Simulation summary

TiNi2Si6 (P-3m1) was studied in vdW-DF-C09, where its density of states within about 0.2 eV of the Fermi energy equals 0.400 states/eV per atom.